Computed values

wurtzite AlN [P63mc], Sc on Al's site next to a vacancy of Al, charge -1, spin 1, about Cs symmetry, nucleus: N with 4 Al at 1.88 to 1.90 Å, 2.9 Å from the atom with the most spin, mean of 2 alike by HSE06 hybrid DFT → ¹⁴N isotropic hyperfine coupling constant 1.83 MHz, nitrogen-14 anisotropic hyperfine parameter (A∥ − a)/2 1.03 MHz, quadrupolar coupling constant CQ for nitrogen-14 -0.04 MHz, spin density integrated over the atom's Voronoi cell 0.034 electrons, integrated s spin density inside the atomic PAW sphere 0.002 electrons, atomic p spin population ρp (PAW sphere) 0.025 electrons
wurtzite gallium nitride [P6₃mc], substitutional Nb impurity at the Ga site, charge +1, spin 1/2, about C1 symmetry, nucleus: N with 3 Ga at 1.97 to 1.98 Å and 1 Nb at 2.05 Å, 2.05 Å from the atom with the most spin by DD-PBE0 on HSE06 geometries → ¹⁴N isotropic hyperfine coupling constant -3.14 MHz, nitrogen-14 anisotropic hyperfine parameter (A∥ − a)/2 1.76 MHz, quadrupolar coupling constant CQ for nitrogen-14 -0.99 MHz, spin density integrated over the atom's Voronoi cell 0.044 electrons
c-boron nitride, substitutional Mg impurity at the B site, charge +1, spin 1, about C3v symmetry, nucleus: N with 4 B at 1.55 to 1.57 Å, 2.37 Å from the atom with the most spin, mean of 3 alike by r2SCAN on HSE06 geometries (remark: probably depends on the cell's size; in a test radical the isotropic part was over 25% off the all-electron value) → ¹⁴N isotropic hyperfine coupling constant 1.84 MHz, nitrogen-14 anisotropic hyperfine parameter (A∥ − a)/2 1.24 MHz
beta-silicon nitride, Mg–B complex (Mg_Si–B_Si), charge -2, spin 1/2, about Cs symmetry, nucleus: N with 1 B at 1.56 Å, 1 Si at 1.74 Å and 1 Mg at 2.00 Å, with the most spin by PBEsol on HSE06 geometries → ¹⁴N isotropic hyperfine coupling constant 18.2 MHz, nitrogen-14 anisotropic hyperfine parameter (A∥ − a)/2 31.7 MHz, quadrupolar coupling constant CQ for nitrogen-14 4.08 MHz, spin density integrated over the atom's Voronoi cell 0.659 electrons